Calculated properties

| crystal | space group | case | theory | remark | minimum H ion energy to give the threshold recoil (for any lasting damage) [eV] | minimum He ion energy to give the threshold recoil (for any lasting damage) [eV] | minimum B ion energy to give the threshold recoil (for any lasting damage) [eV] | minimum F ion energy to give the threshold recoil (for any lasting damage) [eV] | minimum Ar ion energy to give the threshold recoil (for any lasting damage) [eV] | minimum As ion energy to give the threshold recoil (for any lasting damage) [eV] |
|---|---|---|---|---|---|---|---|---|---|---|
| boron nitride | F-43m, #216 | PKA on the B sublattice, primary knock-on atom with 4 bonds to N, directed along [-1 -0.72 0.65], 11° from head-on with a bonded neighbor, aimed 0.3 Å wide of the N atom 1.5 Å ahead, 184-atom system at 0 K | r2SCAN molecular dynamics | not checked against measurements; from the kinematics of one head-on collision with a free atom | 110 | 43.4 | 34.2 | 37.0 | 51.0 | 77.6 |
| MoS2 | - | recoiling Mo atom, 2H polytype, bonded to 6 S, 150-atom cell at 0 K, at r2SCAN+rVV10's lattice, kicked along [-0.32 1 -0.68 -0.47], 16° from pointing at a bonded neighbour, on a line that passes 0.7 Å from the S atom 2.3 Å ahead | r2SCAN molecular dynamics | not checked against measurements; from the kinematics of one head-on collision with a free atom | 525 | 140 | 59.3 | 39.1 | 26.0 | 21.9 |
| Sb2Te3 | - | recoiling Te atom, tetradymite structure, bonded to 3 Sb, 140-atom cell at 0 K, at r2SCAN+rVV10's lattice, kicked along [0.93 -1 0.07 -0.01], 36° from pointing at a bonded neighbour, on a line that passes 1.8 Å from the Sb atom 2.4 Å ahead | r2SCAN molecular dynamics | not checked against measurements; from the kinematics of one head-on collision with a free atom | 255 | 67.2 | 27.5 | 17.6 | 10.9 | 8.51 |